Task: estimate the PBEsol result for a slab model of the (110) surface of NbRhAl2 (around 8 Å in thickness, indices relative to the ordered structure's axes, outermost Al exchanged for Cu).
Answer: theoretical VBM–CBM gap 0.0 eV

Task: estimate the PET-MAD-S 1.6 (machine-learned potential) result for a Bi dopant on a Sb site (Bi_Sb) (next to 4 Ga) in trigonal Ga5AlAs4Sb2 (#156) (1 out of 8).
Answer: ΔE_sub 0.6 eV

Task: estimate the HSE06 result for a S dopant on an O site (S_O) (2-fold site) in orthorhombic MgVO3 (#63) (1 out of 24).
Answer: unit cell dimension a 5.255 Å, unit-cell edge length b 10.29 Å, c 5.216 Å, average distance from the impurity site to its closest neighbour 2.039 Å and per-atom volume change ΔV/V0 2.045 %

Q: What does TPSS give for tetragonal SrCaMg8Ge6 (#139) (remark: doubtful: it includes the strain energy of another functional's geometry)?
A: The formation energy referenced to the P4/mmm phases of SrMg4Ge3 and CaMg4Ge3 is 1.016 meV/atom.

Q: What does PBEsol give for tetragonal UAsS (#139)?
A: The unit cell dimension a is 3.819 Å and the c is 15.68 Å.

Q: What does r²SCAN give for MgTi5 (P-6m2)?
A: The volume per atom is 18 A^3/atom.

Q: What does LDA give for orthorhombic Y2ScIrGa3Ge2 (#38)?
A: The N(E) within ~0.4 eV of EF is 0.324 states/eV per atom.

Q: What does HSE06 give for neutral interstitial O (O_i) in orthorhombic MgZn6O7 (#44) (28-atom supercell)?
A: The theoretical largest energy gap near the Fermi level is 2.881 eV and the theoretical energy gap between occupied and unoccupied states is 2.881 eV.

Q: What does PBEsol give for monoclinic Pb3ZnSTe2Se (#6)?
A: The longitudinal sound speed in the polycrystalline material is 2.670 km/s, the speed of sound (shear waves, polycrystal) is 1.455 km/s and the ΘD (elastic) is 156.4 K.

Q: What does HSE06 give for the (010) surface of MgZn2Te3 (Cc) (19.8 Å film)?
A: The theoretical lowest direct bandgap is 2.657 eV.

Task: estimate the r²SCAN result for orthorhombic YRhAuAg (#47).
Answer: unit cell dimension a 4.006 Å, unit-cell edge length b 4.103 Å and c 4.416 Å

Q: What does r²SCAN give for cubic Fe5Co3 (#229)?
A: The net spin moment is 2.4 μ_B/atom.